pair of neutral Cl and Pd atoms in vacuum, unrestricted formalism, lowest electronic state obtained / scalar-relativistic r2SCAN / 2M_S at R = 1.2 Å 1 / 2M_S at R = 1.3 Å 1 / 2M_S at R = 1.4 Å 1 / 2M_S at R = 1.5 Å 1 / 2M_S at R = 1.6 Å 1 / 2M_S at R = 1.8 Å 1
an isolated pair of neutral B and Br atoms, lowest electronic state found, spin-unrestricted / scalar-relativistic MP2 (remark: unlike r2SCAN's) / 2M_S at R = 0.7 Å 0.00
pair of neutral H and Cr atoms in vacuum, unrestricted formalism, lowest electronic state obtained / scalar-relativistic r2SCAN / 2M_S at R = 0.25 Å 5 / 2M_S at R = 0.3 Å 5 / 2M_S at R = 0.35 Å 5 / 2M_S at R = 0.4 Å 5 / 2M_S at R = 0.45 Å 5 / 2M_S at R = 0.5 Å 5
pair of neutral Zn and Pd atoms in vacuum, unrestricted formalism, lowest electronic state obtained / scalar-relativistic Hartree-Fock (remark: unlike r2SCAN's) / 2M_S at R = 0.3 Å 2 / 2M_S at R = 0.5 Å 2 / 2M_S at R = 0.9 Å 2 / 2M_S at R = 1 Å 2 / 2M_S at R = 1.1 Å 2 / 2M_S at R = 1.2 Å 2